macedonite (lead titanate), Ru-for-Ti substitution, 1 in 8 | DFT-PBEsol | net spin moment of the cell 2 μB | largest spin moment on one atom 1.016 μB
V4Cr2Mn3 (10-11) surface in P-3m1, 12.6 Å film | DFT (r2SCAN) | mean distance to the nearest neighbour 2.359 Å | distance between the film's outermost nuclei 11.76 Å | shortest distance between two atoms 2.207 Å